Simulation summary

Compound	Case	Theory	Remark	Result
amorphous 10:1:1 indium-gallium-zinc oxide	In atom (bonded to 6 O at 2.08 to 2.44 Å), non-defective cell, melt-quench realization 7	HSE06 on r²SCAN geometries	such values missed their lab check, which had only other elements; a learned potential made the glass	¹¹⁵In quadrupolar coupling constant C_Q -250 MHz
amorphous In-Zn-O with In:Zn = 1:1	In atom (bonded to 5 O; 2.76 Å from the defect) at an O vacancy (charge +2; the missing O was bonded to 4 In; nearest metals In at 2.2 Å, In at 2.3 Å, In at 2.4 Å, In at 2.8 Å and Zn at 3.2 Å)	DFT (r2SCAN)	such values missed their lab check, which had only other elements; a learned potential made the glass; the sign means little, as η is near 1	¹¹⁵In quadrupolar coupling constant C_Q 250 MHz; asymmetry parameter η of the electric field gradient tensor 0.91
amorphous In-Ga-O with In:Ga = 1:2	In atom (bonded to 5 O at 2.07 to 2.33 Å), non-defective cell, melt-quench realization 3	DFT (r2SCAN)	such values missed their lab check, which had only other elements; a learned potential made the glass	¹¹⁵In quadrupolar coupling constant C_Q 272 MHz; asymmetry parameter η of the electric field gradient tensor 0.74
amorphous In-Zn-O with In:Zn = 2:1	In atom (bonded to 6 O; 3.80 Å from the defect) at an O vacancy holding one H (charge -1; as H on metal; the missing O was bonded to 2 In and 1 Zn; nearest metals In at 1.4 Å, In at 2.0 Å, Zn at 3.1 Å, Zn at 3.2 Å and In at 3.7 Å)	DFT (r2SCAN)	such values missed their lab check, which had only other elements; a learned potential made the glass; metals trap two of the electrons, and in HSE06 such forms are almost never as stable as charge +1; includes a lasting rearrangement of the glass	¹¹⁵In quadrupolar coupling constant C_Q 210 MHz; asymmetry parameter η of the electric field gradient tensor 0.77